Calculated properties

free-standing (111) slab of monoclinic (P21/c) ZrO2 with 6 cation layers, 2 Zr replaced by Al in the middle of the film, with 1 O vacancy, per 49 Å² cell, no adsorbates by PBEsol on r²SCAN+rVV10 geometries (remark: not checked against measurements) => Al solution energy referenced to α-Al2O3 and m-ZrO2 1.445 eV per Al, absolute difference in vacuum-level step between the doped and undoped films 0.36 eV
HfCp2N adsorbed on Hf/N-terminated HfN(100) by rev-vdW-DF2 (remark: an adsorbate's ring lies on the surface, and has nearly left its metal) => Bader charge on the adsorbate (net) -1.34 e, ΔΦ_ads at an area of 1.54 nm² per adsorbate 0.17 eV, largest harmonic frequency of the adsorbed species 3150 1/cm
gaseous AsH2(NH2), name: aminoarsine by G0W0@ωB97X-D3(BJ)//ωB97X-D3(BJ) => binding energy of occupied level 1 counted down from the HOMO, degenerate levels counted once 10.1 eV, binding energy of occupied level 2 counted down from the HOMO, degenerate levels counted once 10.1 eV, binding energy of occupied level 3 counted down from the HOMO, degenerate levels counted once 13.1 eV, binding energy of occupied level 4 counted down from the HOMO, degenerate levels counted once 14.1 eV, binding energy of occupied level 5 counted down from the HOMO, degenerate levels counted once 16.8 eV
protolytic elimination of HCl from WH3Cl2 + H2 to form WH4Cl in the gas phase by ωB97M-V//ωB97X-D3(BJ) (remark: this method missed its lab check on transition metals' reaction enthalpies; strong spin-orbit coupling is left out) => ΔH_r(T = 298 K) 137.1 kJ/mol, Gibbs free energy change for the reaction at 100 °C and 1 bar 126.3 kJ/mol, Gibbs free energy change for the reaction at 200 °C and 1 bar 123.5 kJ/mol, Gibbs free energy change for the reaction at 300 °C and 1 bar 120.8 kJ/mol, Gibbs free energy change for the reaction at 400 °C and 1 bar 118.2 kJ/mol
argutite (germanium(IV) oxide), palladium atom occupying a germanium lattice site, charge -1, spin 1/2, about C2h symmetry, nucleus: Ge with 6 O at 1.86 to 1.92 Å, 3.43 Å from the atom with the most spin, mean of 2 alike by PBEsol on HSE06 geometries => germanium-73 quadrupole coupling constant (QCC) 11.1 MHz, spin density integrated over the atom's Voronoi cell 0.002 electrons
short-circuited TiN(111)/wz-Al0.67Sc0.33N(0001)/TiN(111) heterostructure with each electrode terminated by its Ti plane, 8 cation planes thick, ordered alloy with zigzag chains of the rarer cation, rock-salt TiN strained to fit the film, abrupt single-domain model, with 1/3 N removed and 1/3 O added for each outermost cation at its top interface, polarized away from the top interface by PBEsol with a finer k-mesh on r²SCAN+rVV10 geometries (remark: not checked against measurements; the electrode is strained by up to 5.6%; includes any change in the interface's reconstruction) => energy of replacing N at the stoichiometric interface, relative to N2 and O2 at 0 K, uncorrected -1.91 eV per N replaced
gas-phase reaction AlF3(py) → AlF3 + pyridine, py: pyridine by a collision-limit estimate on PBE0-D3(BJ) (remark: not checked against measurements) => upper bound on log10(k∞/s⁻¹) at 200 °C -1.8, upper bound on log10(k∞/s⁻¹) at 300 °C 1.7
amorphous Ga-Zn-O with Ga:Zn = 5:1, O atom (bonded to 3 Ga; 2.41 Å from the defect) at an O vacancy holding one H (charge -1; as H on metal; the missing O was bonded to 3 Ga; nearest metals Ga at 1.5 Å, Ga at 1.5 Å, Ga at 1.8 Å, Ga at 3.3 Å and Ga at 3.5 Å) by DFT (r2SCAN) (remark: not checked against measurements; a learned potential made the glass; metals trap two of the electrons; without the cell's charged background, about 0.2 eV higher per unit of positive charge; with the core hole its sign may differ) => initial-state O 1s binding energy relative to the average for oxygen in the defect-free film 0.61 eV, O 1s binding energy shift in the initial-state approximation, relative to the same atom without the defect -0.22 eV